Computed values

| Compound | Symmetry | Method | Result |
|---|---|---|---|
| Ba₅Sb₂P | No. 15 | r2SCAN+rVV10 | Vzz(Sb) 2.96 ×10²¹ V/m²; Sb quadrupolar asymmetry parameter ηQ 0.93; size of the Sb NMR quadrupolar coupling CQ 38.8 MHz; highest ν_NQR(Sb) 10.4 MHz; Vzz(P) 2.00 ×10²¹ V/m²; P quadrupolar asymmetry parameter ηQ 0.65 |
| VZnAsO₆ | No. 163 | DFT-r2SCAN | Vzz(O) 7.12 ×10²¹ V/m²; O quadrupolar asymmetry parameter ηQ 0.89; size of the O NMR quadrupolar coupling CQ 4.41 MHz; highest ν_NQR(O) 1.19 MHz |
| Rb2LiSbS4 | Fddd | r2SCAN+rVV10 | Vzz(Rb) 4.56 ×10²¹ V/m²; Rb quadrupolar asymmetry parameter ηQ 0.33; size of the Rb NMR quadrupolar coupling CQ 14.7 MHz; highest ν_NQR(Rb) 7.49 MHz; Vzz(Li) 0.07 ×10²¹ V/m²; Li quadrupolar asymmetry parameter ηQ 0.75 |
| Ni₆V | No. 166 | DFT-r2SCAN | Vzz(V) 0.57 ×10²¹ V/m²; V quadrupolar asymmetry parameter ηQ 0.00; size of the V NMR quadrupolar coupling CQ 0.719 MHz; highest ν_NQR(V) 0.154 MHz |
| VCaLiF₆ | No. 149 | r2SCAN+U | Vzz(F) 5.60 ×10²¹ V/m²; F quadrupolar asymmetry parameter ηQ 0.51 |
| Sn₂RhMg | No. 63 | DFT-r2SCAN | Vzz(Sn) 11.9 ×10²¹ V/m²; Sn quadrupolar asymmetry parameter ηQ 0.18 |
| PtPd₁₄V | No. 123 | DFT-r2SCAN | Vzz(V) -2.17 ×10²¹ V/m²; V quadrupolar asymmetry parameter ηQ 0.00; size of the V NMR quadrupolar coupling CQ 2.73 MHz; highest ν_NQR(V) 0.584 MHz |
| PuRb₂Br₆ | No. 14 | r2SCAN+U | Vzz(Rb) 1.08 ×10²¹ V/m²; Rb quadrupolar asymmetry parameter ηQ 0.70; size of the Rb NMR quadrupolar coupling CQ 3.50 MHz; highest ν_NQR(Rb) 1.89 MHz |